Simulation summary

formula; space group; case; method; remark; result
cubic Ba3WO6; #225; under an applied pressure of 15 GPa; DFT (PBEsol); -; volume 15.3 Å³ per atom
rhombohedral K4HgP2; #166; -; GLLB-SC; doubtful; hole mass (harmonic mean over directions) 3.149 m_e